Computed values

AgHgRbSe$_2$(010) slab (space group C2/m), 8.8 Å film by HSEsol => electron affinity 2.79 eV
CuNiScSn (space group F-43m) by r²SCAN (remark: doubtful) => n(589 nm) 2.929
As$_2$BaNa$_4$ (space group R-3m) by GGA-PBEsol => θ$_D$ from elastic constants 252.2 K
MoSe$_6$TaW (space group Cm) by r²SCAN => density of electronic states g(E) within roughly 0.4 eV on either side of the Fermi level 0.339 states/eV per atom
Ba$_2$SiSnZn$_2$ (space group P-6m2), K at the Ba position (K$_\text{Ba}$), 1 in 8 by GAM => density of electronic states g(E) within roughly 0.4 eV on either side of the Fermi level 0.375 states/eV per atom
A15 AuTa$_3$ (space group Pm-3n), Nb at the Au position (Nb$_\text{Au}$), 1 in 8 by r²SCAN => energy of substitution -0.61 eV
Co$_3$FePd$_3$(010) slab (space group Imm2), 7.1 Å film by r²SCAN => density of electronic states g(E) within roughly 0.2 eV on either side of the Fermi level 0.751 states/eV per atom, spin polarisation near the Fermi level -65.87 %, max. atomic spin moment m$_s$ 3.265 Bohr magnetons
AuCa$_5$Zn$_4$ (space group P4/mmm), Sr at the Ca position (Sr$_\text{Ca}$) (site 2 of 3), 10% Sr by HSE06 => density of electronic states g(E) within roughly 0.4 eV on either side of the Fermi level 0.602 states/eV per atom